low-density a-InGaZnO4 model with ρ = 5.53 g·cm⁻³, Zn atom (bonded to 3 O at 1.82 to 2.06 Å), melt-quench model no. 2, without defects
functional: LAK on r2SCAN geometries
remark: such values missed their lab check; a learned potential made the glass
⁶⁷Zn quadrupole coupling C_Q (eQV_zz/h): -49.4 MHz